DFT results

La4C2Br5 (Immm, #71) / r2SCAN+rVV10 (remark: metallic, and in good metals electrons carry most of the heat) / bulk over shear modulus: 1.99 / longitudinal sound speed: 3.39 km/s / transverse sound speed: 1.86 km/s / mean sound speed: 2.08 km/s / Debye temperature: 205 K / minimum lattice thermal conductivity: 0.44 W/(m K)
Pd9Au2Sn (P4/mmm, #123) / r²SCAN (remark: metallic, and in good metals electrons carry most of the heat) / bulk over shear modulus: 3.87 / longitudinal sound speed: 4.25 km/s / transverse sound speed: 1.86 km/s / mean sound speed: 2.10 km/s / Debye temperature: 250 K / minimum lattice thermal conductivity: 0.71 W/(m K)
CaPtGa (Pnma) / r²SCAN (remark: metallic, and in good metals electrons carry most of the heat) / bulk over shear modulus: 3.60 / longitudinal sound speed: 3.85 km/s / transverse sound speed: 1.73 km/s / mean sound speed: 1.95 km/s / Debye temperature: 215 K / minimum lattice thermal conductivity: 0.56 W/(m K)
Ce2Ir3Si5 (Ibam, #72) / r²SCAN (remark: metallic, and in good metals electrons carry most of the heat) / bulk over shear modulus: 1.81 / longitudinal sound speed: 5.33 km/s / transverse sound speed: 3.01 km/s / mean sound speed: 3.34 km/s / Debye temperature: 387 K / minimum lattice thermal conductivity: 0.95 W/(m K)
NbNi5Cu2 (I4/mmm, #139) / r²SCAN (remark: metallic, and in good metals electrons carry most of the heat) / bulk over shear modulus: 2.44 / longitudinal sound speed: 5.88 km/s / transverse sound speed: 3.03 km/s / mean sound speed: 3.39 km/s / Debye temperature: 448 K / minimum lattice thermal conductivity: 1.3 W/(m K)
YAs3O9 (Cc) / r²SCAN / bulk over shear modulus: 1.46 / longitudinal sound speed: 4.01 km/s / transverse sound speed: 2.40 km/s / mean sound speed: 2.65 km/s / Debye temperature: 312 K / minimum lattice thermal conductivity: 0.76 W/(m K)
CsHBrCl (Ima2) / r2SCAN+rVV10 / bulk over shear modulus: 2.90 / longitudinal sound speed: 2.44 km/s / transverse sound speed: 1.19 km/s / mean sound speed: 1.33 km/s / Debye temperature: 126 K / minimum lattice thermal conductivity: 0.27 W/(m K)
FeC4O4·2H2O (R-3, #148) / r2SCAN+U+rVV10 / bulk over shear modulus: 3.41 / longitudinal sound speed: 5.34 km/s / transverse sound speed: 2.45 km/s / mean sound speed: 2.76 km/s / Debye temperature: 358 K / minimum lattice thermal conductivity: 1.1 W/(m K)
La2GaAl5 (Amm2, #38) / r²SCAN (remark: metallic, and in good metals electrons carry most of the heat) / bulk over shear modulus: 1.53 / longitudinal sound speed: 5.23 km/s / transverse sound speed: 3.09 km/s / mean sound speed: 3.42 km/s / Debye temperature: 362 K / minimum lattice thermal conductivity: 0.80 W/(m K)
Cu2AuGaTe4 (I-42m, #121) / r2SCAN+rVV10 (remark: metallic, and in good metals electrons carry most of the heat) / bulk over shear modulus: 5.62 / longitudinal sound speed: 3.31 km/s / transverse sound speed: 1.25 km/s / mean sound speed: 1.42 km/s / Debye temperature: 141 K / minimum lattice thermal conductivity: 0.36 W/(m K)
Ba3Sr3Ag4 (Amm2) / r²SCAN (remark: metallic, and in good metals electrons carry most of the heat) / bulk over shear modulus: 2.11 / longitudinal sound speed: 2.69 km/s / transverse sound speed: 1.45 km/s / mean sound speed: 1.62 km/s / Debye temperature: 144 K / minimum lattice thermal conductivity: 0.28 W/(m K)
TaPd5Al4 (P4/mmm, #123) / r²SCAN (remark: metallic, and in good metals electrons carry most of the heat) / bulk over shear modulus: 3.03 / longitudinal sound speed: 5.30 km/s / transverse sound speed: 2.53 km/s / mean sound speed: 2.85 km/s / Debye temperature: 348 K / minimum lattice thermal conductivity: 0.97 W/(m K)
Ti2Ni2Au (P4/mbm, #127) / r²SCAN (remark: metallic, and in good metals electrons carry most of the heat) / bulk over shear modulus: 2.28 / longitudinal sound speed: 5.38 km/s / transverse sound speed: 2.83 km/s / mean sound speed: 3.17 km/s / Debye temperature: 392 K / minimum lattice thermal conductivity: 1.1 W/(m K)
MgHgSe2 (I-42d, #122) / r2SCAN+rVV10 / bulk over shear modulus: 3.51 / longitudinal sound speed: 3.50 km/s / transverse sound speed: 1.59 km/s / mean sound speed: 1.79 km/s / Debye temperature: 177 K / minimum lattice thermal conductivity: 0.41 W/(m K)
Hf3Cu4 (I4/mmm, #139) / r²SCAN (remark: metallic, and in good metals electrons carry most of the heat) / bulk over shear modulus: 2.34 / longitudinal sound speed: 4.33 km/s / transverse sound speed: 2.26 km/s / mean sound speed: 2.52 km/s / Debye temperature: 299 K / minimum lattice thermal conductivity: 0.78 W/(m K)
fcc ScH3 / r²SCAN (remark: metallic, and in good metals electrons carry most of the heat) / bulk over shear modulus: 2.63 / longitudinal sound speed: 7.68 km/s / transverse sound speed: 3.86 km/s / mean sound speed: 4.32 km/s / Debye temperature: 683 K / minimum lattice thermal conductivity: 2.4 W/(m K)
Ta2Ni2Zn (P4/mbm, #127) / r²SCAN (remark: metallic, and in good metals electrons carry most of the heat) / bulk over shear modulus: 2.57 / longitudinal sound speed: 5.00 km/s / transverse sound speed: 2.53 km/s / mean sound speed: 2.84 km/s / Debye temperature: 348 K / minimum lattice thermal conductivity: 0.95 W/(m K)
DyPt4In (F-43m, #216) / r²SCAN (remark: metallic, and in good metals electrons carry most of the heat) / bulk over shear modulus: 3.01 / longitudinal sound speed: 4.02 km/s / transverse sound speed: 1.93 km/s / mean sound speed: 2.17 km/s / Debye temperature: 246 K / minimum lattice thermal conductivity: 0.63 W/(m K)
Sc2Mn3Si (P63/mmc, #194) / r²SCAN (remark: metallic, and in good metals electrons carry most of the heat) / bulk over shear modulus: 1.10 / longitudinal sound speed: 5.97 km/s / transverse sound speed: 3.83 km/s / mean sound speed: 4.21 km/s / Debye temperature: 496 K / minimum lattice thermal conductivity: 1.2 W/(m K)
BaCaAu2As2 (P-3m1, #164) / r²SCAN (remark: metallic, and in good metals electrons carry most of the heat) / bulk over shear modulus: 1.83 / longitudinal sound speed: 3.69 km/s / transverse sound speed: 2.07 km/s / mean sound speed: 2.31 km/s / Debye temperature: 236 K / minimum lattice thermal conductivity: 0.51 W/(m K)
beta-USi2 (P6/mmm) / r²SCAN (remark: metallic, and in good metals electrons carry most of the heat) / bulk over shear modulus: 1.65 / longitudinal sound speed: 4.62 km/s / transverse sound speed: 2.67 km/s / mean sound speed: 2.97 km/s / Debye temperature: 334 K / minimum lattice thermal conductivity: 0.79 W/(m K)
B1 CeSb / r2SCAN+rVV10 (remark: metallic, and in good metals electrons carry most of the heat) / bulk over shear modulus: 1.53 / longitudinal sound speed: 3.89 km/s / transverse sound speed: 2.30 km/s / mean sound speed: 2.55 km/s / Debye temperature: 235 K / minimum lattice thermal conductivity: 0.45 W/(m K)
Ba2PtAu2 (C2/m, #12) / r²SCAN (remark: metallic, and in good metals electrons carry most of the heat) / bulk over shear modulus: 2.73 / longitudinal sound speed: 2.64 km/s / transverse sound speed: 1.31 km/s / mean sound speed: 1.47 km/s / Debye temperature: 141 K / minimum lattice thermal conductivity: 0.30 W/(m K)
rhombohedral CaUO4 / r²SCAN / bulk over shear modulus: 2.31 / longitudinal sound speed: 5.72 km/s / transverse sound speed: 3.00 km/s / mean sound speed: 3.35 km/s / Debye temperature: 428 K / minimum lattice thermal conductivity: 1.2 W/(m K)
Mg8Au2Ga (C2/m, #12) / r²SCAN (remark: metallic, and in good metals electrons carry most of the heat) / bulk over shear modulus: 2.05 / longitudinal sound speed: 4.27 km/s / transverse sound speed: 2.32 km/s / mean sound speed: 2.59 km/s / Debye temperature: 285 K / minimum lattice thermal conductivity: 0.68 W/(m K)
cubic perovskite CsCaBr3 (Pm-3m, #221) / r2SCAN+rVV10 / bulk over shear modulus: 1.78 / longitudinal sound speed: 3.36 km/s / transverse sound speed: 1.90 km/s / mean sound speed: 2.12 km/s / Debye temperature: 191 K / minimum lattice thermal conductivity: 0.36 W/(m K)
RbPtO2 (Cmcm, #63) / r²SCAN / bulk over shear modulus: 2.38 / longitudinal sound speed: 2.95 km/s / transverse sound speed: 1.53 km/s / mean sound speed: 1.71 km/s / Debye temperature: 182 K / minimum lattice thermal conductivity: 0.43 W/(m K)
Y2Ga3Sn3 (Pmmm, #47) / r²SCAN (remark: metallic, and in good metals electrons carry most of the heat) / bulk over shear modulus: 2.44 / longitudinal sound speed: 3.90 km/s / transverse sound speed: 2.01 km/s / mean sound speed: 2.25 km/s / Debye temperature: 237 K / minimum lattice thermal conductivity: 0.55 W/(m K)
CuBC4N4 (P-43m, #215) / r²SCAN / bulk over shear modulus: 9.23 / longitudinal sound speed: 6.41 km/s / transverse sound speed: 1.97 km/s / mean sound speed: 2.25 km/s / Debye temperature: 267 K / minimum lattice thermal conductivity: 0.92 W/(m K)
Mg5ZnGa6 (Immm, #71) / r²SCAN (remark: metallic, and in good metals electrons carry most of the heat) / bulk over shear modulus: 2.37 / longitudinal sound speed: 4.37 km/s / transverse sound speed: 2.27 km/s / mean sound speed: 2.54 km/s / Debye temperature: 289 K / minimum lattice thermal conductivity: 0.72 W/(m K)
SrB2Se6 (Cmc21, #36) / r2SCAN+rVV10 / bulk over shear modulus: 2.65 / longitudinal sound speed: 3.09 km/s / transverse sound speed: 1.55 km/s / mean sound speed: 1.73 km/s / Debye temperature: 178 K / minimum lattice thermal conductivity: 0.41 W/(m K)
Nb2Rh3In (P4/mmm, #123) / r²SCAN (remark: metallic, and in good metals electrons carry most of the heat) / bulk over shear modulus: 2.65 / longitudinal sound speed: 5.46 km/s / transverse sound speed: 2.73 km/s / mean sound speed: 3.07 km/s / Debye temperature: 363 K / minimum lattice thermal conductivity: 0.96 W/(m K)